DFT results

DFT (PBEsol) run on CoPdP [P4/nmm], r2SCAN structure finished: product ρλ of resistivity and mean free path (constant mean free path, along a) = 34.0 ×10⁻¹⁶ Ω m², product ρλ of resistivity and mean free path (constant mean free path, along c) = 32.7 ×10⁻¹⁶ Ω m², product ρλ of resistivity and mean free path (constant mean free path, from the conductivity's mean over directions) = 33.5 ×10⁻¹⁶ Ω m²
CCSD(T)//ωB97X-D3(BJ) run on dissociative attachment of a free electron to GeBrI (gas phase, products GeI⁻ and Br) (remark: not checked against measurements) finished: thermochemical threshold energy at 0 K = 1.76 eV
RPBE//r²SCAN+rVV10 run on fluorinated monoclinic ZrO2(-111), with 18.0 F per nm², reaction Zr(CH3)2* + F* + CH4(g) → Zr(CH3)3* + HF(g) at a top Zr atom (originally bonded to already come out onto the surface, 6.4 Å from its site, and has 6 F), in a rebuilt form of the surface, 1.33 nm² cell (remark: not checked against measurements; includes a rearrangement of the surface; the surface has many rebuilt forms, and lower ones may exist; the surface is metastable, as it has a lower form) finished: reaction energy of the ligand's uptake = 1.68 eV
ωB97M-V//ωB97X-D3(BJ) run on gas-phase dissociation SiCl3(NSi2H6)⁺ → SiCl3 + NSi2H6⁺ (rearranged) (remark: not checked against measurements) finished: dissociation energy at 0 K = 1.19 eV
PBEsol at r²SCAN's lattice run on beta-Si3N4, P_{Si}-P_{Si} associate, charge state 0, Cs symmetry finished: bond length P-N (the shortest at the defect) = 1.550 Å
r²SCAN + SOC + Boltzmann transport with a constant mean free path run on Pt2Al [Pnma, orthorhombic], structure optimized with r2SCAN, axes chosen so that c > a > b (remark: the same calculation in r2SCAN missed its lab check; a component's sign depends on the scattering that is assumed) finished: ordinary weak-field Hall coefficient at 295 K (negative if electron-like) (field along a) = 1.34 ×10⁻¹⁰ m³/C, ordinary weak-field Hall coefficient at 295 K (negative if electron-like) (field along b) = 4.49 ×10⁻¹⁰ m³/C, ordinary weak-field Hall coefficient at 295 K (negative if electron-like) (field along c) = -0.006 ×10⁻¹⁰ m³/C, ordinary weak-field Hall coefficient at 295 K (negative if electron-like) (averaged over directions) = 1.94 ×10⁻¹⁰ m³/C
RPBE run on Cu [Fm-3m, cubic], [111] compression with full transverse and shear relaxation finished: true compressive stress (at 12% compressive strain) = 21.4 GPa
r2SCAN meta-GGA run on [1-100] symmetric tilt grain boundary with boundary plane (22-41) in hcp Ti (remark: this method missed its lab check) finished: grain boundary energy = 0.636 J/m², excess volume per area = 0.09 Å
DFT (PBEsol) run on S substituting for Al at the coincidence interface of NiAl(110) with bcc Ta(110), one solute atom per 0.70 nm², matched at 2:3 surface cells, rotated by 0°, Ta strained by 0.1% and 0.1% (remark: the same calculation in r2SCAN missed its lab check; an idealized interface, with no sites tried inside the Ta; the conductor would break within itself first) finished: Rice-Wang change in the work of separation per solute atom (negative if embrittling) (solute on the NiAl fracture surface) = -0.11 eV
r2SCAN meta-GGA run on one added water molecule (whole or as two hydroxyls) in amorphous Ga-Zn oxide (Ga:Zn = 5:1), at a site beside a void where it rests at charge 0 as two hydroxyls, with O bonded to Ga at 1.90 Å, Ga at 1.93 Å, Zn at 2.18 Å, and O bonded to Ga at 1.89 Å, Fermi level at the conduction band minimum, against water vapour (remark: a learned potential made the glass; not checked against measurements, and a related check on crystals missed; without dispersion; one site in one model; includes a lasting rearrangement of the glass) finished: formation energy (charge 0) = -0.88 eV
scalar-relativistic CCSD(T) run on copper–technetium neutral-atom pair in isolation, lowest electronic state found, head-on collision, vs. center-of-mass energy (remark: not checked against measurements; less sure, as one determinant describes the pair poorly) finished: distance of closest approach (at 10 eV) = 1.538 Å, distance of closest approach (at 30 eV) = 1.298 Å, distance of closest approach (at 100 eV) = 1.038 Å, distance of closest approach (at 300 eV) = 0.814 Å
r2SCAN meta-GGA run on zinc-blende Si0.5Ge0.5 [F-43m, cubic], Rh_{Si} center, ordered phase of the alloy, minimum-energy defect configuration at each q (remark: not checked against measurements) finished: isotropic principal value of the elastic dipole (positive if it expands the crystal) (charge +1, Fermi level at the valence band top) = -0.4 eV
PBE0-D3(BJ)/SMD//B3LYP-D4 run on reaction in which aqueous peracetic acid oxidizes the silicon–hydrogen bond of the Si(GeH3)F2-H cluster model for SiGe, 3 more waters included explicitly, 1 mol dm⁻³ etchant, oxidation proceeds stepwise (remark: this method missed its lab check; the change with temperature is unreliable) finished: log10 of the Eyring rate per bond in s⁻¹ (80 °C, 1 mol/L of etchant) = 2.8
ωB97M(2)//PBE0-D3(BJ) run on the gas-phase reaction Zr(OEt)4 + H2S → Zr(OEt)3(SH) + EtOH (remark: not checked against measurements; the saddle lies below the separated products; the barrier from the reactants' complex may be much higher) finished: activation enthalpy at 298 K (one step, from separated reactants) = 10.5 kJ/mol
HSE06 hybrid DFT run on SiO2 on Si3N4, Si atom (bonded to 4 O at 1.59 to 1.63 Å; 4.9 Å into the amorphous SiO2 from the interface) in a stack (remark: one small model of the interface) finished: intrinsic-atomic-orbital (IAO) charge of Si (ground state) = 1.85 e
rev-vdW-DF2 run on the reaction C2H4* → CH2CH* + H* on Ru(0001) precovered with 9.8 CH per nm², 1.02 nm² cell (remark: this method missed its lab check on clean surfaces' barriers; any barrier to entering the layer is left out) finished: energy of the transition state relative to the gas-phase reactant = -0.57 eV
transition-state theory on rev-vdW-DF2//r²SCAN+rVV10 run on native oxide of tungsten, modeled as amorphous WO3 with 4.1 OH per nm², reaction MoCl5 → MoCl4* + Cl* at a full inhibitor layer of (dimethylamino)trimethylsilane (bound by SiMe3(NMe2) + H* → SiC3H9* + C2H7N; 2.7 per nm²), 1.46 nm² periodic slab, gas held at 10 Pa (remark: not checked against measurements; a higher saddle may lie on the way; an unconfirmed saddle; one patch of a glass that a learned potential made; with estimated vibrations) finished: Arrhenius activation energy of the reaction from the adsorbed state (400 °C) = 1.18 eV, log10 of the rate constant of the reaction from the adsorbed state in s⁻¹ (400 °C) = 2.3, log10 of the forward rate per site in s⁻¹, ignoring the reverse reaction (400 °C) = -8.0
a collision-limit estimate on r²SCAN-D4//PBE0-D3(BJ) run on gas-phase reaction LaCp2(SH) → LaCp2 + SH (remark: not checked against measurements) finished: log10 of an upper bound on the high-pressure rate constant in s⁻¹ (200 °C) = -26.1, log10 of an upper bound on the high-pressure rate constant in s⁻¹ (300 °C) = -18.7, log10 of an upper bound on the high-pressure rate constant in s⁻¹ (400 °C) = -13.5
r2SCAN meta-GGA run on LiAl [Fd-3m, cubic], Li_{i} center (remark: a host atom left its site as it relaxed; another form has nearly the same energy) finished: relaxation volume (256-site supercell) = 17.8 Å³, distance from the defect atom to the nearest Li atom = 2.10 Å, Bader charge of the Li defect atom = 0.79 e
DFT-LDA run on GaN (wurtzite), Lu content 50% of cation sites, zero stress, one Ga24Lu24N48 special quasirandom structure (SQS) (remark: not checked against measurements) finished: lattice constant a = 3.438 Å, lattice constant c = 5.160 Å
ωB97X-D3(BJ) run on the transition state of the gas-phase oxidative addition Rh(CH2CHCH2)(CO) + CH3CH2I → Rh(CH2CHCH2)(C2H5)I(CO), singlet path finished: magnitude of the imaginary frequency = 178 cm-1, Rh-H distance (additional bond between the two reactants) = 1.92 Å, Rh-H Mayer bond order (additional bond between the two reactants) = 0.17, total Hirshfeld charge on the first reactant's atoms = -0.01 e
PBEsol on r²SCAN+rVV10 geometries run on substitutional Sc on the Al site with a paired N vacancy at the 180° domain boundary on the (11-20) plane in wurtzite AlN, armchair inversion domain boundary, charge state +1, defect pair at (0.333, 0.667, 0) and (-0.333, 0.333, 0) in the nonpolar parent cell, wall area 107 Å² per pair, wall kept planar during motion (remark: not checked against measurements) finished: barrier for the same area of wall without the defect = 1.873 eV
r²SCAN+rVV10 with HSE06 band edges run on wurtzite CdS [P63mc], Ni on Cd's site (remark: such peaks were too low in GaN; this method missed its lab check on levels) finished: emission peak if radiative (electron capture at charge +1) = 1.47 eV
r²SCAN+rVV10 run on amorphous SiOCN network in which 11% of the atoms are hydrogen (simulation cell Si40O40N18C10H14), reaction Si-O + H2O → Si-OH + H-O of one molecule with one Si-O bond, scission of one 1.68 Å bond chosen for its low-lying transition state, with 2 O and 2 C around the attacked silicon and 2 Si subtending 133° at the leaving oxygen (remark: this method missed its lab check on reaction energies; the glass is a bond-switching model; the attacked bond doesn't fully break) finished: free energy of reaction (each gas at 1 bar, 25 °C) = 0.78 eV, free energy of reaction (each gas at 1 bar, 400 °C) = 1.40 eV, free energy of reaction (each gas at 1 bar, 900 °C) = 2.20 eV
PBE0-D3(BJ)/SMD//B3LYP-D4 run on B–O bond cleavage in B(OH)2-OB(OH)2 (a cluster model of B2O3) by HF2⁻ in aqueous solution, associative attack at 1 molar etchant, with 3 more water molecules included explicitly (remark: this method missed its lab check; the change with temperature is unreliable) finished: log10 of the Eyring rate per bond in s⁻¹ (80 °C, 1 mol/L of etchant) = 3.8
r2SCAN meta-GGA run on amorphous SiO2 between TaN(001) electrodes with 4.0 more O per nm², Ta atom (bonded to 6 N at 2.15 to 2.23 Å and 1 Ta at 2.73 Å; 2.3 Å into the electrode from the electrode's outer plane) in a stack (remark: one small model of the interface) finished: Bader charge of Ta (ground state) = 1.84 e
HSE06 ΔSCF on r²SCAN geometries run on GaN, F_{N}-F_{N} associate, charge +2, atom: Ga with 2 N at 1.92 to 1.93 Å, 1 F at 2.03 Å and 1 Ga at 2.45 Å, 1.6 Å from the defect (remark: such values missed their lab check, which had only other elements) finished: core-level Ga 2p binding-energy shift (relative to the perfect crystal) = 1.04 eV
TASK run on N dangling bond (backed by three Ga) with S in place of the N near the interface of SiO2 on the polar faces of GaN, 1.0 Å deep in GaN, interface 2, N-face (000-1) GaN/SiO2 (remark: one site in one model; one charge is only metastable; the same calculation in HSE06 missed its lab check) finished: transition level above valence band of GaN (+1/0) = -0.47 eV
r²SCAN+rVV10 run on rutile TiO2 with 4 Ti replaced by Al and 2 oxygen vacancies in a supercell of 12 formula units, lowest arrangement found, stress-free, space group Pmma (remark: not checked against measurements) finished: mean bond length of Ti = 1.923 Å, shortest bond of Ti = 1.807 Å, effective coordination number of Ti = 5.2, largest displacement of Ti from its ideal site = 0.37 Å, mean bond length of Al = 1.844 Å, shortest bond of Al = 1.790 Å
ωB97M-V/SMD//B3LYP-D4 run on first intermediate in the aqueous cleavage of the Si-Ge bond of SiH2(GeH3)-GeH3 (a cluster model of SiGe) by HF with acetic acid, 3 further explicit waters, etchant at 1 mol/L, its parts already together, associative path; at this point: adduct finished: Si-Ge Wiberg bond order (bond to the leaving group) = 0.76, intrinsic atomic orbital charge on the central Si = 0.60 e, intrinsic atomic orbital charge on the leaving Ge = 0.01 e, Si-F Wiberg bond order (new bond) = 0.30
harmonic transition-state theory on optB88-vdW//rev-vdW-DF2 run on AlI2* → AlI* + I* on Mo(321) (remark: the same calculation in rev-vdW-DF2 missed its lab check on barriers; no saddle, as the path falls straight to the products) finished: log10 of the backward rate constant in s⁻¹ (300 °C, per site at unit coverages) = -1.5
r²SCAN-D4//ωB97X-D3(BJ) run on gas-phase dissociative electron attachment e⁻ + 4-CF3C6H4NH2 → C6H6N (SMILES Nc1cc[c]cc1) + CF3⁻, parent molecule: 4-(trifluoromethyl)aniline (remark: not checked against measurements) finished: thermochemical threshold energy at 0 K = 3.00 eV